Computed values

| formula | symmetry | case | method | result |
|---|---|---|---|---|
| HfFeCoSn | F-43m | - | DFT (r2SCAN) | nearest-neighbour bond length d(Fe–Sn) 2.70 Å; nearest-neighbour bond length d(Hf–Co) 2.70 Å; nearest-neighbour bond length d(Hf–Fe) 2.70 Å |
| PdTeBrCl | P-1 | - | r2SCAN+rVV10 shifted to the HSE06 gap | static index of refraction (electronic only) 3.15; electronic contribution to the dielectric constant 9.92; n at 589 nm 4.34; optical anisotropy Δn in the long-wavelength limit 0.426; birefringence Δn at 589 nm 0.943; photon energy at which the direct absorption coefficient reaches 1 μm⁻¹ 1.75 eV |
| WPt9Al2 | P4/mmm | - | DFT (r2SCAN) | tungsten 5d density of states at the Fermi energy per eV per tungsten atom 1.56; platinum 5d density of states at the Fermi energy per eV per platinum atom 0.43; aluminum 3p density of states at the Fermi energy per eV per aluminum atom 0.085 |
| Co8Ge | I4/mmm | - | DFT (r2SCAN) | DOS at the Fermi level 0.63 per eV per atom |
| K2HgPt(CN)6·2H2O | P21/c | - | r2SCAN+rVV10 | mean atoms-in-molecules (AIM) charge on H 0.60 e |
| RhZn3 | I4/mmm | - | DFT (r2SCAN) | heat of formation -0.36 eV/atom |
| 8H-carborundum | - | - | r2SCAN shifted to the HSE06 gap | photon energy at which the direct absorption coefficient reaches 1 μm⁻¹ 4.36 eV; calculated absorption onset relative to the band gap 1.71 eV; photon energy at which the direct absorption coefficient reaches 10 μm⁻¹ 5.65 eV; direct optical absorption coefficient α at λ = 589 nm 0.00 per μm; theoretical maximum power conversion efficiency of a 0.5 μm thick solar cell from direct absorption 0.0 % |
| CaLaIr2Al | Imm2 | - | DFT (r2SCAN) | mean atoms-in-molecules (AIM) charge on Ca 1.36 e; mean atoms-in-molecules (AIM) charge on La 1.38 e; mean atoms-in-molecules (AIM) charge on Ir -2.17 e; mean atoms-in-molecules (AIM) charge on Al 1.59 e |
| Na2Al2O(BO3)2 | Cc | - | DFT (r2SCAN) | heat of formation -2.78 eV/atom |
| ScPt5As | P4/mmm | - | DFT (r2SCAN) | Fermi-level DOS including spin-orbit effects 0.16 per eV per atom |
| HfGa2Al | I-4m2 | - | DFT (r2SCAN) | 5d-projected electron count per Hf site in the occupied bands 3.4; centroid of the occupied Hf 5d PDOS (EF = 0) -2.25 eV; 4s-projected electron count per Ga site in the occupied bands 1.0; centroid of the occupied Ga 4s PDOS (EF = 0) -6.29 eV; 4p-projected electron count per Ga site in the occupied bands 2.1; centroid of the occupied Ga 4p PDOS (EF = 0) -3.50 eV |
| LaMg2Pt | Cmcm | - | DFT (r2SCAN) | DOS at the Fermi level 0.52 per eV per atom |
| Sr2Pd3CuAs4 | P-4m2 | - | DFT (r2SCAN) | nearest-neighbour bond length d(Pd–As) 2.52 Å; nearest-neighbour bond length d(Cu–As) 2.57 Å; nearest-neighbour bond length d(Sr–As) 3.34 Å |
| SrSn2Bi2 | P21/m | - | r2SCAN+rVV10 | reflectance (λ = 450 nm) 67 %; reflectance (λ = 550 nm) 64 %; reflectance (λ = 633 nm) 66 %; reflectance (λ = 650 nm) 67 % |
| Cs2KU2Si4O14 | P2/m | - | r2SCAN+U | formation energy relative to the convex hull 0.0 meV atom⁻¹; ρ_calc 4.86 g/cm3 |
| Ti6GaSb | Amm2 | 121Sb Mössbauer spectroscopy | DFT (r2SCAN) | Sb isomer shift δ (vs. InSb) 2.79 mm/s; Sb Mössbauer quadrupole coupling constant e²qQ -1.89 mm/s; Sb-site Vzz 4.31 ×10²¹ V/m²; asymmetry parameter of the electric field gradient at Sb 0.12 |